Simulation summary

TaNbP2 (P4/mmm)
functional: TPSS
computed band gap: 0.00 eV

LiCaGa (P6̄m2, No. 187), same cell size and shape as LiCaSn
functional: PET-OMat-S (machine-learned potential)
lowest optical phonon at the zone centre (negative if imaginary): 52.75 cm⁻¹